SiOCH model surface of methylated a-SiO$_{2}$ (2.8 Si-CH$_{3}$/nm², 1.4 OH/nm²), reaction BuCCH → C6H9* + H* (by C-H scission, opening one of the surface's Si-O bonds; BuCCH = 1-hexyne), 1.45 nm² periodic slab, gas held at 10 Pa
functional: transition-state theory on r2SCAN+rVV10
remark: this method missed its lab check on sticking probabilities; one patch of a glass that a learned potential made; the slab may have a lower form; with estimated vibrations
log10(ν / s⁻¹) of the reaction out of the adsorbed state at 250 °C: 12.0
log10 of the rate constant from the adsorbed state in s⁻¹ at 250 °C: -10.2